| Crystal | Case | Method | Remark | ⟨d⟩ of the stretching bonds [Å] |
|---|---|---|---|---|
| Si(001)-(2×1) surface terminated with hydrogen except at the reaction site | band of the symmetric Si-H stretch of SiH3 bonded to Ge (one mode per cell) at the reacting site after the step SiH4(g) → SiH3* + H* (at the two atoms of one dimer (bare Si and bare Ge)), cell area 2.4 nm² | rev-vdW-DF2 | the product may have lower forms | 1.496 |
| β-Si₃N₄(0001) with NH₂ and NH coverages of 6.0 and 6.0 nm⁻² | band of the antisymmetric N-C stretch of CH3 bonded to N (mixed with the rock of CH3 bonded to N; one mode per cell) at the reacting site after the step N-H* + HfCp(NMe2)3 → N-Hf(C5H5)(NMe2)2* + HNMe2, cell area 1.5 nm² | PBEsol | the product may have lower forms | 1.445 |
| a-SiO₂ (4.1 OH/nm²) | band of the Si-O stretch of OH bonded to Si (mixed with the motion of the slab's own bonds; the higher in wavenumber of 2 such; one mode per cell) at the reacting site before the step O-H* + O-HfCl3* → (O)2HfCl2* + HCl (earlier: HfCl4 binds at O-H and loses Cl as HCl), cell area 1.5 nm² | rev-vdW-DF2 | one small patch, and a learned potential made the glass | 1.603 |